Computed values

## 4H-SiC (space group P63mc), Zn on Si's site, 4H polytype, charge +1, spin 3/2, on the hexagonal site of Si, about C3v symmetry, nucleus: C with 4 Si at 1.88 to 1.89 Å, 2.95 Å from the atom with the most spin, mean of 6 alike
PBEsol on HSE06 geometries results
A_iso(¹³C): 2.11 MHz
dipolar part of the ¹³C hyperfine interaction, (A∥ − A_iso)/2: 1.92 MHz
integrated spin magnetization in the atom's Voronoi volume: 0.062 electrons